First-principles data

Q: What does ωB97M-V//PBE0-D3(BJ) give for gaseous ReF3?
A: The energy of the quintet relative to the triplet is 25.5 kJ/mol and the broken-symmetry singlet–triplet energy difference, E(BS singlet) − E(triplet) is 38.3 kJ/mol.

Task: estimate the r2SCAN-D4//PBE0-D3(BJ) result for gaseous TaMe.
Answer: energy of the quintet relative to the triplet 4.4 kJ/mol and broken-symmetry singlet–triplet energy difference, E(BS singlet) − E(triplet) 10.3 kJ/mol

Task: estimate the ωB97M(2)//PBE0-D3(BJ) result for gaseous Ta(NMe2).
Answer: energy of the quintet relative to the triplet 35.4 kJ/mol and broken-symmetry singlet–triplet energy difference, E(BS singlet) − E(triplet) 31.0 kJ/mol

Task: estimate the ωB97M-V//PBE0-D3(BJ) result for gaseous IrF5.
Answer: energy of the quintet relative to the triplet 28.1 kJ/mol and broken-symmetry singlet–triplet energy difference, E(BS singlet) − E(triplet) 27.1 kJ/mol

Q: What does r2SCAN-D4//PBE0-D3(BJ) give for gaseous CoI3 (remark: a ground state's spin is unsure; the program warned about an electronic state)?
A: The energy of the quintet relative to the triplet is -53.7 kJ/mol.

Task: estimate the r2SCAN-D4//PBE0-D3(BJ) result for gaseous TaBr (remark: spin-orbit coupling is treated only roughly; a ground state's spin is unsure).
Answer: energy of the quintet relative to the triplet -6.6 kJ/mol and broken-symmetry singlet–triplet energy difference, E(BS singlet) − E(triplet) 20.6 kJ/mol